Simulation summary

Crystal & Space group & Case & Functional & Remark & Result & experiment \\
\hline
LaMoO4 & I41/amd & - & PBEsol & - & lowest zone-centre optic mode frequency (negative when imaginary) -260.7 cm⁻¹ & - \\
RbLi2BiCl6 & R-3 & - & PBEsol & - & me* 0.95 m₀ & - \\
BaO6PW & P312 & - & N12 & - & N(E) within ~0.2 eV of EF 0.345 states/eV per atom; isotropic shear modulus μ (Hill approximation) 48.31 GPa; E_Hill 127.4 GPa; elastic constant C11 270.3 GPa; elastic constant C12 142.4 GPa; elastic constant C13 51.35 GPa & - \\
BI3 (triiodoborane) & P63/m & at 8 GPa & N12-SX & - & computed E_gap 2.53 eV & - \\
ordered Nb0.75Ta0.25Co & P4/mmm & - & r2SCAN+SOC & - & total magnetic moment per atom 0.91 Bohr magnetons per atom & - \\
LiS & P63/mmc & +1.5% biaxial strain in the (0001) plane & r2SCAN & - & harmonic average of the effective mass of holes over crystal directions 0.916 m₀; ΔE vs. the undeformed cell 2.279 meV atom⁻¹; half-trace of the in-plane stress tensor (compression negative) 1.597 GPa & - \\
CoNi3 & P-6m2 & (0001) plane strained biaxially by +1% & PBEsol & - & total magnetic moment per atom 0.88 Bohr magnetons per atom & unstrained CoNi3 (Fm-3m): saturation moment per atom 0.9 μB (extrapolated to 0 K and infinite field, magnetic induction) \\
Sc4ZrFe5 & P4/mmm & at 6 GPa & r2SCAN+rVV10 & doubtful & computed E_gap 0.00 eV & - \\